Simulation summary

A gain peak (mostly the antisymmetric stretch of H bonded to B and Si) in the infrared difference spectrum (after less before, reacting groups only, field normal to the surface, 20 cm-1 line width) of the step B2H6(g) → BH3* + BH3(g) (at the two atoms of one dimer (bare Si and bare Si)) on otherwise H-covered Si(001)-2×1 (2.4 nm² cell) was studied in r²SCAN+rVV10 (remark: not checked against measurements; this method's intensities are noisy on Si and Ge, and weak ones by twofold or more; the product may have lower forms), where its infrared intensity gained (per cell, as that of one line of the same height) equals 1.4 km/mol.